Compound & Symmetry & Theory & Result \\
\hline
tetragonal MnPd₁₅Sb₄ & P4/mmm & r2SCAN & plasma frequency 2.89 eV; rms Fermi velocity 3.62 ×10⁵ m/s; resistivity times mean free path 23.1 ×10⁻¹⁶ Ω m²; lowest plasma frequency 2.24 eV; highest plasma frequency 3.17 eV; resistivity times mean free path along best axis 19.0 ×10⁻¹⁶ Ω m² \\
triclinic C₁₀H₂₄Br₆Ga₂P₂ & P-1 & r2SCAN+rVV10 & electron density of states mass 1.7 m_e; effective density of conduction states at 300 K 5.4e+19 per cm³; distance to the next conduction band 0.16 eV; hole mass 2.4 m_e; hole density of states mass 3.2 m_e; effective density of valence states at 300 K 1.4e+20 per cm³ \\
triclinic C₄H₁₂CaO₁₀ & P-1 & r2SCAN+rVV10 shifted to the HSE06 gap & refractive index at long wavelengths 1.56; electronic permittivity 2.43; refractive index at 589 nm 1.57; birefringence at long wavelengths 0.112; birefringence at 589 nm 0.117; Abbe number 64 \\
Y3Mg3PdPtCu & P-6 & r2SCAN & reflectance (450 nm) 50 %; reflectance (550 nm) 60 %; reflectance (633 nm) 64 %; reflectance (650 nm) 64 % \\